r2SCAN, of the electrons alone, at long wavelengths predicts that rhombohedral Mg₄Na₃RbF₁₂ (R3) has a refractive index of 1.399 and a birefringence of 0.003.
PBEsol gives Li2PdF (R-3m) a phonon-limited resistivity at 300 K along the best direction of 3.98 μΩ cm, a ratio of the highest to the lowest resistivity by direction of 46.17, a phonon-limited resistivity at 77 K by Ziman's formula of 0.89 μΩ cm, a rise of the phonon-limited resistivity with temperature at 300 K of 0.37 % per K, a Drude lifetime of the electrons at 300 K of 34.5 fs and a plasma energy in PBEsol of 4.90 eV.
r2SCAN predicts that tetragonal Cd₄AgP₃ (P4/mmm) has a density of 4.96 g/cm³ and a cohesive energy of 2.18 eV/atom.
r2SCAN gives tetragonal CaAlCH (P4/nmm) a density of 2.58 g/cm³ and a cohesive energy of 4.29 eV/atom.
r2SCAN predicts that rhombohedral Pb₅Ba₃S₈ (R3̄m) has a density of 6.09 g/cm³, an energy above competing phases of 24 meV/atom and a cohesive energy of 4.05 eV/atom.
r2SCAN gives LaRu2Si2 (P4/nmm) a magnetic moment of 0.00 μB/atom.
PBEsol gives monoclinic Sn₄HgEr₄Se₁₁ (C2/m) (remark: 4f levels left out) a calculated band gap of 1.11 eV.
PBEsol, Reuss's bound at 300 K gives orthorhombic K₂P₃ (Fmmm) a Reuss bulk modulus at 300 K by PBEsol of 15.5 GPa.